Simulation summary

| Formula | Symmetry | Case | Method | Remark | Result |
|---|---|---|---|---|---|
| Mg-Hf-Pt-Zn compound MgHf2Pt4Zn | R-3m | uniaxial strain ε = -1.2% along [0001] | HSE | - | density of states within about 0.2 eV of the Fermi level 0.395 states/eV per atom; energy relative to the unstrained cell 1.564 meV/atom; uniaxial stress, positive in tension -2.447 GPa |
| tantalum niobium germanide (TaNbGe) | P-62m | - | DFT-LDA | - | density of states within about 0.2 eV of the Fermi level 0.915 states/eV per atom |
| niobium vanadium nitride (Nb2VN3) | R32 | uniaxial strain ε = +1.6% along [1-100] | optB88-vdW | - | density of states within about 0.2 eV of the Fermi level 0.149 states/eV per atom |
| palladium selenide (PdSe2) | Pnnm | keeping the NiSe2 lattice | HSE | - | density of states within about 0.2 eV of the Fermi level 0.391 states/eV per atom |
| FeMn2Pt3 | P3m1 | - | HSE | not the ground state | density of states within about 0.2 eV of the Fermi level 0.430 states/eV per atom; spin polarisation near the Fermi level -38.02 %; largest spin moment on one atom 4.309 μB |
| Ir-Sn compound Ir7Sn | Fm-3m | +2.4% strain along [110], no Poisson relaxation | r²SCAN | - | density of states within about 0.2 eV of the Fermi level 0.776 states/eV per atom; energy relative to the unstrained cell 14.33 meV/atom; uniaxial stress, positive in tension 12.42 GPa |
| YUO4 | P4/mmm | +2.4% biaxial strain in the (001) plane | HSE | doubtful | density of states within about 0.2 eV of the Fermi level 0.122 states/eV per atom; spin polarisation near the Fermi level 100 % |
| Nb-Ir compound NbIr2 | Cmcm | keeping the CrIr2 lattice | HSE | - | density of states within about 0.2 eV of the Fermi level 0.561 states/eV per atom |
| S | P42/mnm | 4 GPa | optB88-vdW | doubtful | density of states within about 0.2 eV of the Fermi level 0.587 states/eV per atom; mean Fermi velocity 4.686 10⁵ m/s |
| Au-Pb compound AuPb | P63/mmc | - | optB88-vdW | - | density of states within about 0.2 eV of the Fermi level 0.363 states/eV per atom; mean Fermi velocity 11.17 10⁵ m/s; shear modulus (Hill average) 14.37 GPa; Young's modulus (Hill average) 39.73 GPa; elastic constant C11 66.67 GPa; elastic constant C12 50.04 GPa |
| Ag2Pd2SbAs | P4mm | keeping the Rh2Pd2SbAs lattice | vdW-DF-cx | - | density of states within about 0.2 eV of the Fermi level 0.373 states/eV per atom |
| cubic PbVO3 | Pm-3m | on the lattice of BaVO3 | GGA-PBEsol | - | density of states within about 0.2 eV of the Fermi level 0.381 states/eV per atom; spin polarisation near the Fermi level 19.15 %; largest spin moment on one atom 0.377 μB |
| Cr3Si-type Nb3Si | - | biaxial ε_∥ = -2.25%, (001) plane | HSE | - | density of states within about 0.2 eV of the Fermi level 0.676 states/eV per atom |
| Hf3PN | Cmcm | - | optPBE-vdW | - | density of states within about 0.2 eV of the Fermi level 0.301 states/eV per atom |
| Zr6SnPb | Pm-3 | - | GGA-PBEsol | - | density of states within about 0.2 eV of the Fermi level 1.408 states/eV per atom |
| Y-Zn-Sn compound YZnSn2 | P4/nmm | +3.6% strain along [100], no Poisson relaxation | r²SCAN | - | density of states within about 0.2 eV of the Fermi level 0.384 states/eV per atom; energy relative to the unstrained cell 10.55 meV/atom; uniaxial stress, positive in tension 4.050 GPa |
| iridium silicide (Ir3Si2) | P-3m1 | biaxial ε_∥ = -1%, (0001) plane | vdW-DF3-opt1 | - | density of states within about 0.2 eV of the Fermi level 0.210 states/eV per atom; energy relative to the unstrained cell 2.927 meV/atom; mean in-plane stress, positive in tension -3.217 GPa |
| Mo-Rh-Pt compound Mo2RhPt | Cmmm | applied [100]–[010] shear of +2.25% | GGA-PBEsol | - | density of states within about 0.2 eV of the Fermi level 0.755 states/eV per atom; mean Fermi velocity 4.511 10⁵ m/s; energy relative to the unstrained cell 4.760 meV/atom; shear stress 4.653 GPa |
| La-Ir-Ni-Pb compound La3IrNi2Pb3 | P-62m | biaxial ε_∥ = -2.25%, (0001) plane | BLYP | - | density of states within about 0.2 eV of the Fermi level 0.537 states/eV per atom |
| Ni-Ag-Cu compound Ni2AgCu5 | Pmm2 | uniaxial strain ε = -2% along [100] | GGA-PBEsol | - | density of states within about 0.2 eV of the Fermi level 0.506 states/eV per atom; energy relative to the unstrained cell 2.578 meV/atom; uniaxial stress, positive in tension -3.645 GPa |
| Sc2ZrNiCu2Al3 | Amm2 | +2.25% biaxial strain in the (100) plane | DFT-LDA | - | density of states within about 0.2 eV of the Fermi level 0.564 states/eV per atom |
| Ni-Sn compound Ni7Sn | P-6m2 | biaxial ε_∥ = -1.2%, (0001) plane | GGA-PBEsol | - | density of states within about 0.2 eV of the Fermi level 1.535 states/eV per atom; spin polarisation near the Fermi level -58.29 %; largest spin moment on one atom 0.527 μB; energy relative to the unstrained cell 4.104 meV/atom; mean in-plane stress, positive in tension -4.824 GPa |
| Sc4PAsSb2 | P2/m | - | r²SCAN-L | - | density of states within about 0.2 eV of the Fermi level 0.171 states/eV per atom |
| magnesium cadmium mercury telluride (MgCdHg2Te4) | P4mm | - | LAK | - | density of states within about 0.2 eV of the Fermi level 0.462 states/eV per atom |
| Ta5Pd2 | I4/mmm | +3.6% uniaxial strain along [100], other dimensions held | GGA-PBEsol | - | density of states within about 0.2 eV of the Fermi level 0.884 states/eV per atom; uniaxial stress, positive in tension 9.323 GPa |
| Ti-Pt-Al compound Ti6PtAl2 | P-62m | keeping the Hf6PtAl2 lattice | TASK | - | density of states within about 0.2 eV of the Fermi level 1.006 states/eV per atom |
| silver aluminum selenide (AgAl2Se4) | P-42m | keeping the AgAl2Te4 lattice | DFT-LDA | - | density of states within about 0.2 eV of the Fermi level 0.806 states/eV per atom; shear modulus (Hill average) 13.52 GPa; Young's modulus (Hill average) 30.58 GPa; elastic constant C11 29.71 GPa; elastic constant C12 10.36 GPa; elastic constant C13 5.05 GPa |
| Pb2Ge3C | Cm | keeping the Sn2Ge3C lattice | vdW-DF3-opt2 | - | density of states within about 0.2 eV of the Fermi level 0.117 states/eV per atom |
| cesium sodium cadmium antimonide (CsNaCd2Sb2) | P-3m1 | uniaxial strain ε = +1.5% along [1-100] | r²SCAN | - | density of states within about 0.2 eV of the Fermi level 0.073 states/eV per atom; energy relative to the unstrained cell 1.038 meV/atom; uniaxial stress, positive in tension 0.676 GPa |
| Ru-Co-Pt-Ni compound Ru4Co2PtNi | Amm2 | - | HSE | doubtful: the cell isn't fully relaxed | density of states within about 0.2 eV of the Fermi level 0.456 states/eV per atom; spin polarisation near the Fermi level 0.33 %; largest spin moment on one atom 2.235 μB |
| FeSe | P63/mmc | - | r²SCAN | not the ground state; doubtful: it relaxed to a cell whose proportions differ from the given one's by over 8% | density of states within about 0.2 eV of the Fermi level 0.949 states/eV per atom; mean Fermi velocity 2.126 10⁵ m/s; spin polarisation near the Fermi level -48.19 %; largest spin moment on one atom 3.277 μB |
| Co-Al compound Co2Al3 | P-3m1 | - | r²SCAN | - | density of states within about 0.2 eV of the Fermi level 0.758 states/eV per atom |